First-principles data

According to r²SCAN, BaSr₂Sn₃O₉ in No. 123 (remark: doubtful: it includes the strain energy of another functional's geometry) has a ΔEf of -2.49 eV per atom. According to PBE+rVV10L, TiSnPtSe₆ in No. 8 (remark: doubtful: it includes the strain energy of another functional's geometry) has a ΔEf of -0.59 eV per atom. According to PBEsol, Y₂GaN₃ in No. 139 has a ΔEf of -1.17 eV per atom. According to SevenNet-l3i5 (machine-learned potential), Sr₂PbTiO₆ in No. 123 has a ΔEf of -2.35 eV per atom.